Simulation summary

ordered NaBr<sub>0.25</sub>Cl<sub>0.75</sub> (#221), +1.5% biaxial strain in the (001) plane
functional: PBEsol
calculated energy band gap: 4.7 eV